Compound & System & Method & Result \\
\hline
cubic diamond (C) & As$_\text{C}$–N$_\text{C}$ complex, charge +1, spin 1/2, about Cs symmetry, nucleus: C with 4 C at 1.53 to 1.55 Å, 2.34 Å from the atom with the most spin & DD-PBE0 on HSE06 geometries & isotropic ¹³C hyperfine coupling constant 24.0 MHz; ¹³C anisotropic hyperfine parameter b (A∥ = a + 2b) 2.37 MHz; net unpaired spin inside the atomic Voronoi polyhedron 0.021 electrons \\
3C-SiC & P$_\text{Si}$–V$_\text{C}$ complex, 3C polytype, charge +2, spin 1/2, about C3v symmetry, nucleus: C with 4 Si at 1.84 to 1.91 Å, 4.87 Å from the atom with the most spin, mean of 3 alike & HSE06 & isotropic ¹³C hyperfine coupling constant 9.60 MHz; ¹³C anisotropic hyperfine parameter b (A∥ = a + 2b) 3.41 MHz; net unpaired spin inside the atomic Voronoi polyhedron 0.032 electrons; s-orbital spin population in the atom's PAW sphere 0.002 electrons; local p-channel spin population (PAW-sphere projection) 0.017 electrons \\